Simulation summary

r²SCAN gives Hf3Ru3SiP2 (#189) an average volume per atom of 15.1 Å³ per atom.
HSE predicts that SrZrGe2O7 (#5) has a calculated E_g^dir of 5.81 eV.